Simulation summary

## otherwise bare amorphous HfO2 slab carrying 0.8 adsorbed HF per nm², cell area 1.20 nm²
rev-vdW-DF2//r2SCAN+rVV10 results
remark: one patch of a glass that a learned potential made
shift of the vacuum level from the unmodified surface (against the potential deep in the slab): -0.07 eV

## initially clean Si(100)-p(2×2) with buckled dimers after adsorption of 5.1 H atoms per nm², cell area 1.18 nm²
HSE06//r2SCAN+rVV10 results
remark: r2SCAN+rVV10 missed its lab check on level shifts
shift of the vacuum level from the unmodified surface (against the potential deep in the slab): -0.30 eV